Computed values

| Crystal | System | Theory | Remark | Initial-state chemical shift of the Te 3d binding energy with respect to the defect-free host, averaged over 2 atoms located 1.4 Å from the center of the defect [eV] | Initial-state chemical shift of the Cd 3d binding energy with respect to the defect-free host, averaged over 2 atoms located 3.0 Å from the center of the defect [eV] | Initial-state chemical shift of the Cd 3d binding energy with respect to the defect-free host, averaged over 2 atoms located 3.5 Å from the center of the defect [eV] | Initial-state chemical shift of the Te 3d binding energy with respect to the defect-free host, averaged over 2 atoms located 4.4 Å from the center of the defect [eV] | Initial-state chemical shift of the Te 3d binding energy with respect to the defect-free host, averaged over 2 atoms located 4.7 Å from the center of the defect [eV] | Initial-state chemical shift of the Te 3d binding energy with respect to the defect-free host, averaged over 2 atoms located 4.8 Å from the center of the defect [eV] |
|---|---|---|---|---|---|---|---|---|---|
| zinc-blende CdTe | Te_i, charge 0 | r2SCAN meta-GGA | such values missed their lab check, which had only other elements | -0.21 | -0.07 | -0.04 | 0.02 | -0.14 | -0.07 |